Simulation summary

| Formula | Space group | Functional | Result |
|---|---|---|---|
| Dy₂Pd₂Pb | P4/mbm, tetragonal | r²SCAN | ρλ product along the least favorable axis 18.9 ×10⁻¹⁶ Ω m² |
| Cu₂ZnF₆ | Pnnm, orthorhombic | r²SCAN | electron DOS mass m_de 29 mₑ; effective density of states at the conduction band edge at 300 K 4e+21 per cm³; energy separation to the next conduction band of the same spin 0.00 eV; hole eff. mass 11 mₑ; hole DOS effective mass 11 mₑ; valence band effective density of states N_v at 300 K 9.7e+20 per cm³ |
| RbIn2AcCl6 | R3 | r2SCAN+rVV10 | calculated lowest direct bandgap 3.76 eV; calculated band gap in the presence of spin-orbit coupling 3.60 eV |
| Pd₃InSn₂ | P2₁/m, monoclinic | r²SCAN | ⟨q_Bader⟩(Pd) -0.61 e; ⟨q_Bader⟩(In) 0.62 e; ⟨q_Bader⟩(Sn) 0.61 e |